DFT results

compound; symmetry; case; method; remark; result
Ca₂Ag₅AuGa₄; #71; -; PBEsol; -; "DOS within ~0.4 eV of EF 0.360 states/eV per atom; Hill-averaged shear modulus GH 35.08 GPa; Young's modulus (Voigt–Reuss–Hill average) 92.20 GPa; largest normal-mode wavenumber at the simulation cell's Brillouin-zone center 235.2 1/cm; alloy formation enthalpy from the Cmmm parent compounds CaAg₃Ga₂ and CaAu₃Ga₂ -3.884 meV atom⁻¹; Hill-averaged Poisson ratio 0.314"
AgCu₂Al; #139; -; LDA; -; volume per atom 13 Å3/atom
CaYIr₄; #216; (001)-plane biaxial strain: +3%; r²SCAN; -; volume per atom 18 Å3/atom
In2Ga2AsSb3; Pmm2; -; PBEsol; -; "Hill-averaged shear modulus GH 25.59 GPa; Young's modulus (Voigt–Reuss–Hill average) 65.49 GPa; Hill-averaged Poisson ratio 0.280; empirically predicted hardness HV 3.864 GPa; longitudinal sound velocity vl (polycrystalline) 3.859 km/s; transverse elastic wave velocity in the polycrystal 2.135 km/s"
MgGa2Se3Te; P1; +1.5% uniaxial strain along [010], other dimensions held; PBEsol; -; "E_strained − E_unstrained 0.900 meV atom⁻¹; σ_uniaxial (tensile > 0) 0.717 GPa"
C₂F₄; #14; at 2 GPa; rVV10; without LO-TO splitting; highest optical phonon frequency at Γ 1843 1/cm
KRbLaYTe4; P2/m; -1.6% biaxial strain in the (001) plane; HSE06; -; "computed Eg (direct) 2.005 eV; E_strained − E_unstrained 3.518 meV atom⁻¹; average in-plane normal stress (+ tensile, − compressive) -0.929 GPa"
Rb₆OTe₂; #164; -; r²SCAN; -; "D_calc 3.873 g cm⁻³; mean nearest-neighbour distance 2.957 angstrom; unit-cell edge length a 7.880 angstrom; c-axis length 6.251 angstrom; mean radius of the first coordination shell around the rubidium site 2.728 angstrom"
YAgSn₂S₄; #10; -; TASK; doubtful; harmonic average of the effective mass of holes over crystal directions 0.308 m_e
MgCdZn₂O₄; #38; -; LDA; -; E_f -1.7 eV atom⁻¹
Sc₆O; #162; -; r²SCAN; -; "unit-cell edge length a 5.703 angstrom; c-axis length 5.218 angstrom; D_calc 3.228 g cm⁻³; mean nearest-neighbour distance 2.241 angstrom; shortest center-to-vertex distance in the Sc coordination polyhedron 2.241 angstrom; maximum first-shell bond length around scandium 2.241 angstrom"
BaSr₃Te₄; #65; -; PET-MAD-S 1.6 (machine-learned potential); without LO-TO splitting; highest optical phonon frequency at Γ 142 1/cm
Sn₂Sb₂Te₃Se₂; #8; -; PBEsol+D3(BJ); doubtful: the cell and its end members may not have kept one structure; alloy formation enthalpy from the Cm parent compounds Sn₂Sb₂Se₅ and Sn₂Sb₂Te₅ 21.16 meV atom⁻¹
In₃AlN₄; #215; -; PET-OMat-S+D3(BJ) (machine-learned potential); -; E_f -0.4 eV atom⁻¹
ZnPbAs₂; #160; -; PET-OMat-S (machine-learned potential); -; volume per atom 28 Å3/atom
MoIr₂Cu; #123; -; PBEsol; -; incompressibility 286 GPa
BaSrMg₃O₅; #44; -; TASK; -; harmonic average of the effective mass of holes over crystal directions 1.002 m_e
La₂CoGe; #160; -; r²SCAN; -; volume per atom 29 Å3/atom
CaTe; #194; at 1.5 GPa, starting from the NiAs-type structure; HSE06; -; computed Eg (direct) 2.824 eV
Ge₂SSe; #141; -; BEEF-vdW; -; volume per atom 22 Å3/atom
In3GaS4; Cmcm; -; PBEsol; -; incompressibility 23 GPa
TiTaMg₂; #123; -; HSE06; doubtful; E_f 0.3 eV atom⁻¹
Hf₂MoPd; #123; -; vdW-DF3-opt1; -; computed band gap 0.0 eV
NbZrAg; #107; cell parameters taken from HfZrAg; optPBE-vdW; -; "DOS within ~0.2 eV of EF 1.515 states/eV per atom; average Fermi velocity 2.369 10⁵ m/s"
PbAg₂S₂; #164; -; PET-MAD-S 1.6 (machine-learned potential); -; "elastic stiffness c44 18.45 GPa; Hill-averaged Poisson ratio 0.380; longitudinal sound velocity vl (polycrystalline) 3.353 km/s; transverse elastic wave velocity in the polycrystal 1.475 km/s; Debye temperature ΘD from the average sound velocity 175.7 K"
SnGe; #216; -; r2SCAN+D3(BJ); -; computed band gap 0.0 eV
AgCdICl₂; #8; -; r²SCAN; doubtful: the cell and its end members may not have kept one structure; alloy formation enthalpy from the C2/m parent compounds AgCdCl₃ and AgCdI₃ 8.116 meV atom⁻¹
Ca₃W₂N₆; #139; -; PET-MAD-S 1.6 (machine-learned potential); without LO-TO splitting; highest optical phonon frequency at Γ 911 1/cm
Ca₆HfO₈; #225; -; revPBE0+SOC; -; largest normal-mode wavenumber at the simulation cell's Brillouin-zone center 618.9 1/cm
InGa₂Sb₃; #20; -; HSE06; -; computed Eg (direct) 0.500 eV
SnSi₄Ge₂C₃; #8; -; PET-MAD-S 1.6 (machine-learned potential); -; volume per atom 15 Å3/atom
Zr2AuZn; P4mm; -; WC; -; computed band gap 0.0 eV